crystal & case & functional & remark & result \\
\hline
C at the Σ9 (114)[1-10] symmetric tilt grain boundary in fcc Cu & interstitial, 3.69 solute atoms per nm² & r2SCAN + Landauer transport & this method missed its lab check on pure metals' clean boundaries; a lower structure may exist; the solute changed the boundary's structure; may not be converged & specific resistance added to the clean boundary's 0.285 fΩ m²; specific resistance 0.403 fΩ m²; mean electron reflection probability 31.3 %; Landauer conductance per area 0.7776 ×10¹⁵ S/m² \\
O in the asymmetric (8 -9 1 5)/(4 -3 -1 -15) boundary of a 86°-misoriented hcp Ru bicrystal & lowest-energy configuration from the search, coverage 7.72 nm⁻² & LAK + Landauer transport & the same calculation in r2SCAN missed its lab check on pure metals' clean boundaries; the solute changed the boundary's structure; a lower structure may exist & specific resistance added to the clean boundary's 0.194 fΩ m²; specific resistance 1.02 fΩ m²; mean electron reflection probability (incident from the (8 -9 1 5) grain) 59.9 %; mean electron reflection probability (incident from the (4 -3 -1 -15) grain) 65.2 %; Landauer conductance per area 0.6157 ×10¹⁵ S/m² \\
Sn at the Σ = 9 (114)[1-10] symmetric tilt grain boundary in bcc Mo & substitutional (Mo replaced), solute loading 2.37 atoms per nm² & PBEsol + Landauer transport & the same calculation in r2SCAN missed its lab check on pure metals' clean boundaries; may not be converged & specific resistance added to the clean boundary's 0.039 fΩ m²; specific resistance 0.878 fΩ m²; mean electron reflection probability 52.7 %; Landauer conductance per area 0.5997 ×10¹⁵ S/m² \\